Simulation summary

Calculations on Ru2PtNi (space group P3m1) with PBE yield an atomic volume of 13.7 Å^3/atom.
With r2SCAN, we obtain for CuCrTiS4 (space group Imma) an atomic volume of 17.5 Å^3/atom.